First-principles data

Crystal & Space group & Case & Functional & Result \\
\hline
trigonal TiMo$_{3}$Si$_{2}$C$_{6}$ & P3m1 & vanadium-for-titanium substitution, 1-in-4 replacement & HSE & density of states within about 0.4 eV of the Fermi energy 0.294 states/eV per atom \\
Pd3Au12In & P4/mmm & Ni substituting for Pd (site 1 of 2), 1 in 6 & r²SCAN & density of states within about 0.4 eV of the Fermi energy 0.377 states/eV per atom \\
Sc3Ru2Ni & P4/mmm & - & r²SCAN & density of states within about 0.4 eV of the Fermi energy 0.504 states/eV per atom; G$_{VRH}$ 63.49 GPa; aggregate Young's modulus Y (VRH) 165.1 GPa; second-order elastic constant C$_{11}$ 259.6 GPa; second-order elastic constant C$_{12}$ 79.09 GPa; second-order elastic constant C$_{13}$ 78.75 GPa \\
tetragonal PrBi$_{2}$O$_{4}$I & P4/mmm & point defect Bi$_{\mathrm{I}}$ (q = 0), simulation box of 32 atoms & MS0 & density of states within about 0.4 eV of the Fermi energy 0.364 states/eV per atom; spin polarization P close to the Fermi level 69.08 %; net μ$_{spin}$ per cell 7.097 μ_B; largest on-site spin moment 1.730 μ_B \\
trigonal molybdenum mononitride & P3m1 & point defect Pb$_{\mathrm{Mo}}$, 1-in-18 replacement & HSE & density of states within about 0.4 eV of the Fermi energy 0.401 states/eV per atom \\
tetragonal HfMoN & P4/nmm & - & r²SCAN & density of states within about 0.4 eV of the Fermi energy 0.383 states/eV per atom \\
tetragonal Hf$_{3}$Mn$_{2}$Ir & P4/mmm & point defect Ni$_{\mathrm{Mn}}$, 1-in-8 replacement & r²SCAN & density of states within about 0.4 eV of the Fermi energy 0.649 states/eV per atom; net μ$_{spin}$ per cell 0.000 μ_B; largest on-site spin moment 0.000 μ_B \\
cubic tungsten & Im$\bar{3}$m & - & LAK & density of states within about 0.4 eV of the Fermi energy 0.384 states/eV per atom \\